formula & system & functional & remark & E_B(Rh 3d5/2) (E_F = 0, calibrated to one experimental line) [eV] & ΔE_B(Rh 3d5/2) relative to the substrate line [eV] \\
\hline
bare Rh(111) & surface Rh atom (bonded to 9 Rh, and to I and Ti of the adsorbate; 0.1 Å above the adsorbate-free surface's top heavy atom; one of 3 alike) beside reacted TiI4 (split into I3Ti (on Rh) and I (on Rh)), coverage 1.01 per nm² & RPBE ΔSCF on r2SCAN+rVV10 geometries & its lab check passed, but had no case like this; other products may be lower & 306.94 & -0.28 \\